| Compound | Symmetry | Case | Theory | ⟨ε$_⊥$⟩ [%] |
|---|---|---|---|---|
| Mg3Zn2CdS3Se3 | P31m | -1.2% uniaxial strain along [0001] | GGA-PBEsol | 0.356 |